First-principles data

CaGeSiO5 [P212121, no. 19]; r2SCAN meta-GGA; density: 4.13 g/cm3; energy of cohesion: 5.78 eV/atom
Pt2Zr5N4 (01-14) [P-3m1, no. 164]; r2SCAN meta-GGA; workfunction: 3.09 eV
needle-like SrHfSe3; HSE06 hybrid DFT; computed direct band gap: 1.77 eV; computed E_g (with SOC): 1.56 eV
Sm4RhSn4 [C2/m], (100) surface; r2SCAN meta-GGA; E_surf: 1.02 J/m2
Mg2TaN3 [C2/c]; r2SCAN meta-GGA; density: 6.14 g/cm3; energy relative to the most stable decomposition products: -203 meV atom⁻¹; energy of cohesion: 5.61 eV/atom
Ti3NbC4 [I4/mmm, no. 139]; r2SCAN meta-GGA; density: 5.64 g/cm3; energy relative to the most stable decomposition products: -1 meV atom⁻¹; D(E_F): 0.23 per eV per atom
TlPb2BiTe4 [P4/mmm]; r2SCAN meta-GGA; net spin moment: 0.00 μB per atom
Bi4Sc3InO16 (011) [P2, no. 3]; r2SCAN meta-GGA; E_surf: 1.17 J/m2
In2GaTe3 [P-3m1, no. 164]; r2SCAN+rVV10; atomic volume: 34.0 Å³/atom
CoNi3H4 [Pm-3m, no. 221]; r2SCAN meta-GGA; formation energy from the elements: 0.05 eV/atom
Rb3Lu2Sc7Te12 [C2/m]; DFT (PBEsol); surface energy of the most stable facet and termination: 0.31 J/m2; work function of the most stable termination of the lowest-energy surface: 1.06 eV
LaTh2SbTe2 (01-12) [P-3m1, no. 164]; r2SCAN meta-GGA; ΔE_ads of undissociated H2 at the r²SCAN level: -0.19 eV